InGaZnO4 in P2/m, H–O complex (H_i–O_i), with its cations ordered, net spin 0 μB at charge +1 and 1 μB at charge 0, in a metastable form at charge +1
functional: hybrid DFT (HSE06)
remark: a lower electronic state was found; one charge is never the lowest (negative U); from an extrapolated curve; such values missed their lab check
relaxation energy in charge state 0, from the equilibrium geometry of charge state +1: 3.68 eV

low quartz (SiO2), substitutional P on the O site, net spin 1 μB at charge +2 and 2 μB at charge +1, in a metastable form at charge +1
functional: hybrid DFT (HSE06)
remark: it has rearranged away from the named sites; such values missed their lab check
relaxation energy in charge state +2, from the equilibrium geometry of charge state +1: 1.79 eV
relaxation energy in charge state +1, from the equilibrium geometry of charge state +2: 3.27 eV

β-Si3N4 in P63/m, substitutional S on the N site, on the N site with 3 Si neighbours at a mean 1.73 Å, net spin 0 μB at charge +1 and 1 μB at charge 0
functional: DFT (r2SCAN)
remark: one charge is never the lowest (negative U); such values missed their lab check
relaxation energy in charge state +1, from the equilibrium geometry of charge state 0: 2.65 eV

monoclinic HfO2 in P21/c, interstitial Mo atom, net spin 2 μB at charge +2 and 1 μB at charge +1, in a metastable form at charge +1
functional: DD-r²SCAN
remark: such values missed their lab check
relaxation energy in charge state +2, from the equilibrium geometry of charge state +1: 0.93 eV
S (q = +2, from the q = +1 geometry): 23
effective phonon energy at charge +2, +2/+1 configuration coordinate: 32 meV
relaxation energy in charge state +1, from the equilibrium geometry of charge state +2: 0.91 eV
S (q = +1, from the q = +2 geometry): 23
effective phonon energy at charge +1, +2/+1 configuration coordinate: 32 meV

4H-SiC, B–vacancy complex (B_Si–V_Si), on the hexagonal site of Si and the hexagonal site of Si, net spin 1 μB at charge 0 and 0 μB at charge -1
functional: DFT (r2SCAN)
remark: the same atoms are lower as another defect; may be a broken-symmetry spin state; the spin is unsure; such values missed their lab check
relaxation energy in charge state 0, from the equilibrium geometry of charge state -1: 0.32 eV
S (q = 0, from the q = -1 geometry): 6.4
effective phonon energy at charge 0, 0/-1 configuration coordinate: 41 meV
relaxation energy in charge state -1, from the equilibrium geometry of charge state 0: 0.43 eV
S (q = -1, from the q = 0 geometry): 6.7
effective phonon energy at charge -1, 0/-1 configuration coordinate: 57 meV

diamond cubic Si in Fd-3m, interstitial Au, net spin 1 μB at charge 0 and 0 μB at charge -1, in a metastable form at charge 0
functional: DD-r²SCAN
remark: one charge is never the lowest (negative U); from an extrapolated curve; such values missed their lab check
relaxation energy in charge state -1, from the equilibrium geometry of charge state 0: 0.74 eV

GaN, substitutional Si on the N site, net spin 1 μB at charge +4 and 0 μB at charge +3, in a metastable form at charge +4
functional: DFT (r2SCAN)
remark: it has rearranged away from the named sites; one charge is never the lowest (negative U); the same atoms are lower as another defect; an unsure charge correction; such values missed their lab check
relaxation energy in charge state +4, from the equilibrium geometry of charge state +3: 0.59 eV
S (q = +4, from the q = +3 geometry): 21
effective phonon energy at charge +4, +4/+3 configuration coordinate: 23 meV
relaxation energy in charge state +3, from the equilibrium geometry of charge state +4: 0.62 eV
S (q = +3, from the q = +4 geometry): 22
effective phonon energy at charge +3, +4/+3 configuration coordinate: 23 meV

β-Ga2O3, interstitial C atom, net spin 1 μB at charge +3 and 0 μB at charge +2, in a metastable form at charge +2
functional: hybrid DFT (HSE06)
remark: one charge is never the lowest (negative U); a lower electronic state was found; such values missed their lab check
relaxation energy in charge state +3, from the equilibrium geometry of charge state +2: 2.12 eV
relaxation energy in charge state +2, from the equilibrium geometry of charge state +3: 1.99 eV